Task: estimate the r²SCAN+U result for Na2CeScCl8 (space group P2/m).
Answer: formation energy per atom -2.37 eV per atom

Task: estimate the r²SCAN+rVV10 result for Br4IK5 (space group I4/mmm).
Answer: average Bader charge of K 0.84 e, average Bader charge of I -0.80 e and average Bader charge of Br -0.84 e